| compound | system | theory | remark | result |
|---|---|---|---|---|
| α-cristobalite-type SiO2(101) with a surface OCH3 concentration of 4.9 × 10¹⁸ m⁻² | Cl atom (in BCl2; bonded to B; one of 2 alike) of reacted BCl3 (split into BCl2 (on O) and CH3Cl (with CH3 from the slab, with no bond to the surface)), areal coverage of 0.61 per square nanometer | r2SCAN+rVV10 | other products may be lower | Cl-B bond distance 1.76 Å; vertical position with respect to the top non-H surface atom prior to adsorption 1.4 Å |
| Ga substituted at the W position in non-crystalline Ta40W35Si25 | unweighted average over sites | PBEsol on r2SCAN geometries | not checked against measurements; a learned potential made the glass; only 2 sites gave a value | substitutional defect formation energy (bulk Ga and bulk W reservoirs) 0.05 eV |